Computed values

## Co₂Li₅F₁₂ (space group C2)
r2SCAN0 results
bandgap calculated with the r²SCAN0 hybrid functional: 4.74 eV